{"compound": "TiTaCo2Si2", "space_group": "#38", "system": "-3.6% isotropic strain within the (010) plane", "method": "HSE06", "lowest Γ-point phonon frequency excluding acoustic modes (imaginary reported as negative) [1/cm]": 104.6}